crystal, symmetry, functional, permittivity at 633 nm (ε1), permittivity at 633 nm (ε2)
Y4Sb3S, Cmmm, r2SCAN+rVV10, 8.9, 9.2
In3SeS3, I-43m, r2SCAN meta-GGA, 6.5, 0.71
Ga16Co3Er4, P4/mmm, r2SCAN meta-GGA, 5.6, 31
CuNbGeSi, P4/nmm, r2SCAN meta-GGA, 16, 31